DFT results

Formula, Symmetry, Case, lab value, Functional, Remark, Result
BaSrZr2O6, Amm2, -, -, rigid-ion Morse (force field), doubtful, volume 14.6 Å³ per atom
tetragonal TaZr2C3, I4/mmm, "(001) slab, 13.8 Å film", -, PBEsol, -, surface energy 1.71 J/m²
MoReS2Se2, Cm, -, -, LDA, -, density of states within about 0.2 eV of the Fermi level 0.409 states/eV per atom
Hg, -, "(101) film, about 12 Å thick, with Zn for the outermost Hg", -, PBEsol+SOC, -, theoretical band gap 0.00 eV
rhombohedral Al3Ga2P4As, R3m, "(11-20) slab, 7.8 Å film", -, vdW-DF-C09, doubtful: it includes the strain energy of another functional's geometry, surface energy 1.07 J/m²
tungstenite (WS2), P63/mmc, "neutral oxygen interstitial (O_i), under +2% of biaxial strain in the (0001) plane, 24-atom cell", "undoped WS2 (2H, P63/mmc): band gap 1.35 eV (bulk)", r2SCAN+rVV10, -, theoretical widest gap near the Fermi level 0.554 eV; theoretical gap between filled and empty levels 0.554 eV
OsS2, Pnnm, "(100) surface, 9.0 Å film", -, LDA, -, work function 5.17 eV
wurtzite CuCl, -, "(11-20) slab, 5.6 Å film", -, PBEsol, -, mean distance to the nearest neighbour 2.233 Å; distance between the film's outermost nuclei 4.320 Å; shortest distance between two atoms 2.209 Å
monoclinic GaInN2, C2/m, -, -, PBE, -, shear modulus (Hill average) 59.07 GPa; Young's modulus (Hill average) 159.5 GPa
HfSnS4, Imma, "Al substituting for Sn, 1 in 4", -, PET-OMat-S (machine-learned potential), -, substitution energy -0.85 eV
MgZn3O4, Cm, -, -, LAK, doubtful: it includes the strain energy of another functional's geometry, formation energy -2.09 eV per atom
orthorhombic SnSi9Ge2, Fmm2, -, -, PET-MAD-S 1.6 (machine-learned potential), -, volume 22.8 Å³ per atom
orthorhombic InPd2Sb, Pmn21, "(100) slab, 7.9 Å film", -, r2SCAN, -, density of states within about 0.2 eV of the Fermi level 0.357 states/eV per atom
rhombohedral AlFeBi2O6, R3, "neutral vacancy on the oxygen sublattice (V_O) (3-fold site), 30-atom cell", -, PBE, -, theoretical widest gap near the Fermi level 0.602 eV; theoretical gap between filled and empty levels 0.000 eV
Cu, -, "(311) slab, 14.0 Å film", -, LDA, -, density of states within about 0.2 eV of the Fermi level 0.320 states/eV per atom
monoclinic Co3MgO4, C2/m, "(100) slab, 14.3 Å film", -, PBEsol, not the ground state, work function 4.11 eV